Computed values

Q: What does rev-vdW-DF2 give for an ordered monolayer of the thiol C11H22S (R-SH → RS* + ½ H2, R = undec-10-enyl) on (111) face of bare silver (5.56 molecules/nm², 2 per cell) (remark: this kind of calculation missed its lab check; without the metal adatoms that real thiolates bind; such changes were mostly too negative)?
A: The change in work function on coating is -0.34 eV.

Q: What does r²SCAN with semicore states give for a Ga atom (bonded to 4 O at 1.82 to 1.92 Å) in non-crystalline Ga-Zn oxide of metal composition Ga:Zn = 1:5 (pristine structure from quench run 5) (remark: such values missed their lab check; a learned potential made the glass)?
A: The quadrupole coupling C_Q of ⁷¹Ga is -23.6 MHz.

Q: What does HSE06 on r²SCAN geometries give for F-43m CdTe containing 4.5×10²⁰ cm⁻³ of Sb_Te defects (3.12% of Te sites) (regular array of uncharged dopant atoms, r2SCAN+rVV10-optimized cell of the undoped host, spin-orbit effects omitted) (remark: this method missed its lab check)?
A: The calculated change in the band gap (undoped host with as many holes in jellium) is 0.000 eV, the rise of the absorption edge (undoped host with as many holes in jellium) is 0.265 eV, the optical effective mass (undoped host with as many holes in jellium) is 0.591 m_e and the unscreened plasma energy (undoped host with as many holes in jellium) is 1.03 eV.

Task: estimate the LAK ΔSCF on r²SCAN geometries result for an O atom (neighbours Zn at 1.97 Å (which has 4 O), In at 2.10 Å (5 O), In at 2.10 Å (5 O), In at 2.38 Å (4 O); 2.32 Å from the defect) at an O vacancy holding two H (charge 0; as two H on metals; the missing O was bonded to 3 In; nearest metals In at 2.1 Å, In at 2.2 Å, In at 2.2 Å, In at 3.0 Å and In at 3.4 Å) in In-Ga-Zn oxide (amorphous, 4:1:1 metal atomic ratio) (remark: not checked against measurements; a learned potential made the glass).
Answer: core-level O 1s binding-energy shift (relative to its element's mean in the defect-free film) 0.27 eV